Q: What does r2SCAN+U give for Rb3Co2O5 (Cm, no. 8)?
A: The largest site-resolved magnetic moment is 2.86 μ_B, the volume magnetization μ_0M is 0.00 T and the energy by which FM order is favored over the best competing order is -124 meV per magnetic atom.

Task: estimate the r2SCANh result for Li6NCl3 (R3m, no. 160).
Answer: ΔE_f -1.41 eV per atom

Task: estimate the HSE06 result for NaCl3 (sodium trichloride) (Cmcm, no. 63).
Answer: computed band gap 3.78 eV

Q: What does r2SCAN give for LuPt2Sn (P63/mmc, no. 194)?
A: The incompressibility is 150 GPa.

Q: What does r2SCAN give for As2S (I212121, no. 24)?
A: The ΔE_f is 0.01 eV per atom.

Task: estimate the r2SCAN+rVV10 result for anti-La2O3-type trimagnesium dinitride.
Answer: computed band gap 2.34 eV
As measured, Mg3N2 (anti-bixbyite, Ia-3) has a band gap of 2.8 eV.

Q: What does r2SCAN give for MnIn2 (P4/mmm, no. 123)?
A: The theoretical density is 6.99 g/cm^3, the atomisation energy per atom is 2.73 eV per atom and the density of states at the Fermi level is 0.337 per eV per atom.

Q: What does PBE give for Rh6Te (P4/mmm, no. 123)?
A: The ΔE_f is 0.03 eV per atom.